Computed values

formula; symmetry; case; theory; remark; result
MoFe2Ni5; I4/mmm; -; r²SCAN; doubtful; net magnetic moment μ 0.75 μB per atom
Sr2Pd4As3 (strontium palladium arsenide); #119; biaxial ε_∥ = -1%, (001) plane; PET-OMat-S (machine-learned potential); -; volume 21.1 Å³ per atom